{"compound": "Hf2RhAu3", "space_group": "P4mm", "method": "r2SCAN+rVV10", "theoretical band gap [eV]": 0.00}
{"compound": "NiPtAu2Ag4", "space_group": "Pc", "system": "2 + 2 superlattice", "method": "PBEsol+DMFT", "largest screened d-shell local moment in the paramagnetic phase [μ_B]": 0.595, "max. d-shell μ_inst [μ_B]": 1.045, "mass enhancement factor": 1.983}
{"compound": "WRe4Al", "space_group": "F-43m", "method": "r2SCAN+SOC", "formation energy from the elements [eV/atom]": 0.30}
{"compound": "NbMoB4", "space_group": "P6/mmm", "system": "1 + 1 superlattice", "method": "HSE06 hybrid DFT", "remark": "doubtful: it includes the strain energy of another functional's geometry", "formation energy from the elements [eV/atom]": -0.54}
{"compound": "Y4AgAuMg2", "space_group": "P4/nmm", "system": "2 + 2 superlattice", "method": "PET-OMat-S (machine-learned potential)", "Hill shear modulus [GPa]": 22.73, "E_VRH [GPa]": 59.83, "Poisson's ratio (Voigt–Reuss–Hill average)": 0.316, "aggregate compressional wave velocity VP [km/s]": 3.807, "polycrystalline transverse sound velocity [km/s]": 1.975, "Debye characteristic temperature from elastic data [K]": 224.3}
{"compound": "Zr4CoRh", "space_group": "P4/mmm", "system": "1 + 1 superlattice", "method": "MACE-MPA-0 (machine-learned potential)", "Hill shear modulus [GPa]": 45.53, "E_VRH [GPa]": 123.6, "Poisson's ratio (Voigt–Reuss–Hill average)": 0.358, "aggregate compressional wave velocity VP [km/s]": 5.185, "polycrystalline transverse sound velocity [km/s]": 2.441, "Debye characteristic temperature from elastic data [K]": 306.1}
{"compound": "Zr2B", "space_group": "R-3m", "method": "DFT (PBEsol)", "formation energy from the elements [eV/atom]": -0.52}
{"compound": "cubic InN", "method": "HSE06 hybrid DFT", "theoretical band gap [eV]": 0.50, "experiment": "band gap = 0.61 eV (zincblende, direct)"}
{"compound": "Ti2Cr", "space_group": "I4/mmm", "method": "PBEsol+DMFT", "largest screened d-shell local moment in the paramagnetic phase [μ_B]": 0.516, "max. d-shell μ_inst [μ_B]": 2.031, "mass enhancement factor": 1.304}
{"compound": "ZnPbBi2", "space_group": "P4/mmm", "method": "PBEsol+D3(BJ)", "electronic density of states near the Fermi level (within about 0.4 eV) [states/eV per atom]": 0.532}
{"compound": "PNCl2", "space_group": "Cmc21", "method": "GLLB-SC", "electron effective mass [m₀]": 2.06}
{"compound": "LuHBr2", "space_group": "P63/mmc", "method": "rev-vdW-DF2", "electron effective mass [m₀]": 0.75}